First-principles data

compound	symmetry	theory	volume per atom [A^3/atom]
Pb5SnTe6	C2/m	HISS	34